{"formula": "lithium triniobate", "sg": "P21/m, no. 11", "case": "zinc substitutional on lithium, site fraction 1/4", "xc": "PET-MAD-S 1.6 (machine-learned potential)", "substitution energy [eV]": 1.80}